C8H10Cu2I3NO2 in P-1, triclinic was studied in r²SCAN+rVV10, where its electron effective mass at 16° from the b axis equals 2.5 m0, its electron effective mass at 19° from the normal to the bc plane equals 14 m0 and its electron mass 7° off the ab-plane normal equals 44 m0.
Within r²SCAN, CaSiN2 in P21/c is found to have an electron effective mass at 3° from the normal to the bc plane of 0.91 m0, an electron mass 3° off the c-axis of 1.1 m0 and a conduction-band effective mass along b of 1.3 m0.
TaP2O7 in P21, monoclinic was studied in r²SCAN, where its me* at 18° from a equals 1.5 m0, its conduction-band effective mass along b equals 4.9 m0 and its electron mass 18° off the ab-plane normal equals 12 m0.
Sn3Se2S2 in C2/m, monoclinic was studied in r²SCAN+rVV10, where its electron mass 31° off the [101] direction equals 0.23 m0, its conduction-band effective mass along b equals 0.39 m0 and its electron mass 14° off the [10−1] direction equals 0.71 m0.